Calculated properties

| compound | space group | theory | remark | spin-wave stiffness [meV Å²] | exchange stiffness constant [pJ/m] |
|---|---|---|---|---|---|
| K5TeO6 | C2/m | DFT-r2SCAN | - | 185 | 0.35 |
| K2Tl3OsO6 | C2/m, No. 12 | DFT-r2SCAN | - | 508 | 0.98 |
| cubic double perovskite Ba2YIrO6 | - | DFT-r2SCAN | - | 399 | 2.2 |
| K3CaIrO6 | R-3c, No. 167 | DFT-r2SCAN | - | 159 | 0.72 |
| La3CoTe | P63/m, No. 176 | DFT-r2SCAN | - | 668 | 5.2 |
| BaSrNi2P2 | P-3m1 | DFT-r2SCAN | - | 278 | 0.21 |
| CuVTe2 | P21/m, No. 11 | DFT-r2SCAN | - | 314 | 2.7 |
| Cu3Ni4ZrO12 | Im-3, No. 204 | DFT-r2SCAN | - | 363 | 4.0 |
| Cu3Ni3Se8 | R-3m, No. 166 | DFT-r2SCAN | - | 1320 | 3.6 |
| Sr3CrTa2O9 | P-3m1, No. 164 | DFT-r2SCAN | - | 1190 | 5.0 |
| Ba4MgSn3O12 | Im-3m, No. 229 | DFT-r2SCAN | - | 932 | 2.6 |
| VMn2As | Fm-3m, No. 225 | DFT-r2SCAN | - | 1020 | 30 |
| Ba3Sc2NbO9 | P-3m1, No. 164 | DFT-r2SCAN | - | 715 | 1.3 |
| V3Cr3Mn2 | Pmmm, No. 47 | DFT-r2SCAN | may be wrong, to judge by measurements | 17800 | 53 |
| Zr2Mn3Ni | R-3m | DFT-r2SCAN | - | 453 | 14 |
| VRhIrPt | Pmmm | DFT-r2SCAN | - | 1530 | 6.3 |
| RhPd5Pt6 | Immm, No. 71 | DFT-r2SCAN | - | 556 | 6.6 |
| AgPt2F11 | I4/mcm, No. 140 | DFT-r2SCAN | - | 336 | 1.3 |
| TlCr2SnO8 | C2/m | DFT-r2SCAN | - | 244 | 0.51 |
| TlAg2SrF8 | P2/m, No. 10 | DFT-r2SCAN | - | 110 | 0.25 |
| Ba2CaBiO6 | R-3, No. 148 | DFT-r2SCAN | - | 828 | 2.1 |
| Sr2MgRuO6 | R-3 | DFT-r2SCAN | - | 157 | 1.0 |
| Ba2PdInO6 | Fm-3m | DFT-r2SCAN | - | 597 | 1.7 |
| NaLi4Ag3F12 | Im-3, No. 204 | DFT-r2SCAN | - | 15 | 0.05 |
| Ba2CaF8 | C2/m, No. 12 | DFT-r2SCAN | - | 23 | 0.10 |
| Ag3RuO3F3 | R3, No. 146 | DFT-r2SCAN | - | 206 | 1.2 |
| YNi4Au3O12 | Im-3, No. 204 | DFT-r2SCAN | - | 663 | 5.2 |
| KNa4Pd3F12 | Im-3, No. 204 | DFT-r2SCAN | - | 153 | 0.22 |
| MoCrCo2 | Fm-3m | DFT-r2SCAN | - | 344 | 16 |
| WCrNiIr | Pmmm, No. 47 | DFT-r2SCAN | - | 2030 | 16 |
| BaCo4Sn6 | I-42m | DFT-r2SCAN | - | 785 | 2.9 |
| Na5TeO6 | C2/m | DFT-r2SCAN | - | 188 | 0.51 |